Calculations on a Br atom (in Br3Si; bonded to Si, and to Zr of the surface) of reacted SiBr4 (split into Br3Si (on O and Zr) and Br (on Zr)) on ZrO2(-111) (monoclinic, clean surface) (adsorption density 0.75 nm⁻²) with r²SCAN+rVV10 (remark: other products may be lower) yield an interatomic distance between bonded Br and Si atoms of 2.23 Å, a Br–Zr bond length to the surface of 3.17 Å and a z − z(top heavy atom of the adsorbate-free surface) of 2.2 Å.